1. BaZn2As2 (Pnma), wavelength: 850, thickness: 1500, diameter: 30, bias: 3, gap: HSE06, bands: hse06: HSE06, with r²SCAN's spin-orbit correction computed absorber energy bandgap (E<sub>g</sub>) in the photodiode 0.63 eV
2. GaLaGeO<sub>5</sub> (Pbam), wavelength: 193, thickness: 1200, diameter: 40, bias: 3, gap: G0W0, bands: semilocal: G₀W₀@r²SCAN, with r²SCAN's spin-orbit correction computed absorber energy bandgap (E<sub>g</sub>) in the photodiode 5.59 eV